With PBEsol, we obtain for wurtzite-structure GaN with 41.7% of its cation sites occupied by Gd (cell and ions relaxed to zero stress, single Ga₂₈Gd₂₀N₄₈ SQS cell) (remark: not checked against measurements) an electromechanical coupling factor kt² of 9.7 %.

Calculations on wurtzite-structure GaN with 41.7% of its cation sites occupied by Sc ((0001) film, in-plane biaxial strain +1%, a single quasi-random Ga₂₈Sc₂₀N₄₈ configuration) with r2SCAN+rVV10 (remark: not checked against measurements) yield an electromechanical coupling factor kt² of 20.6 %.

With r²SCAN, we obtain for wurtzite-structure Al₀.₇₅Sc₀.₂₅N with 16.7% of its cation sites occupied by Ga ((0001) film, in-plane biaxial strain -2%, a single quasi-random Al₂₈Sc₁₂Ga₈N₄₈ configuration) (remark: the same calculation in r2SCAN+rVV10 missed its lab check) an electromechanical coupling factor kt² of 6.0 %.

With r2SCAN+rVV10, we obtain for wurtzite AlN with 16.7% Mg and 8.33% Ta on the cation sublattice ((0001) film, in-plane biaxial strain -1%, a single quasi-random Al₃₆Mg₈Ta₄N₄₈ configuration) (remark: this method missed its lab check) an electromechanical coupling factor kt² of 8.2 %.

With LDA, we obtain for wurtzite-structure GaN with 8.33% of its cation sites occupied by Sc ((0001) film, in-plane biaxial strain +1%, a single quasi-random Ga₄₄Sc₄N₄₈ configuration) (remark: not checked against measurements) an electromechanical coupling factor kt² of 4.0 %.

With PBEsol, we obtain for wurtzite ZnO with Li on 8.33% of the cation sites and compensating vacancies on 4.17% of the O sites (stress-free, one quasi-random Zn44Li4O46 cell) (remark: not checked against measurements) an electromechanical coupling factor kt² of 8.3 %.

With HSE06, we obtain for wurtzite-structure GaN with 8.33% of its cation sites occupied by Yb (cell and ions relaxed to zero stress, single Ga₄₄Yb₄N₄₈ SQS cell) (remark: not checked against measurements) an electromechanical coupling factor kt² of 3.3 %.

With LDA, we obtain for wz-Al₀.₇₅Sc₀.₂₅N with Hf and compensating vacancies on 6.25% and 2.08% of the cation lattice sites, respectively ((0001) film, in-plane biaxial strain -2%, a single quasi-random Al₃₂Sc₁₂Hf₃N₄₈ configuration) (remark: the same calculation in r2SCAN+rVV10 missed its lab check) an electromechanical coupling factor kt² of 18.1 %.

With LDA, we obtain for wurtzite-structure GaN with 16.7% of its cation sites occupied by Gd ((0001) film, in-plane biaxial strain -2%, a single quasi-random Ga₄₀Gd₈N₄₈ configuration) (remark: not checked against measurements) an electromechanical coupling factor kt² of 1.8 %.

With r²SCAN, we obtain for wurtzite-structure AlN with 16.7% of its cation sites occupied by Sc ((0001) film, in-plane biaxial strain -3%, a single quasi-random Al₄₀Sc₈N₄₈ configuration) (remark: the same calculation in r2SCAN+rVV10 missed its lab check) an electromechanical coupling factor kt² of 4.0 %.

Calculations on wurtzite-structure BeO with 41.7% of its cation sites occupied by Mg (cell and ions relaxed to zero stress, single Be₂₈Mg₂₀O₄₈ SQS cell) with r2SCAN+rVV10 (remark: not checked against measurements) yield an electromechanical coupling factor kt² of 18.0 %.

With PBEsol, we obtain for wurtzite AlN with 16.7% Mg and 16.7% Si on the cation sublattice ((0001) film, in-plane biaxial strain -3%, a single quasi-random Al₃₂Mg₈Si₈N₄₈ configuration) (remark: the same calculation in r2SCAN+rVV10 missed its lab check) an electromechanical coupling factor kt² of 2.8 %.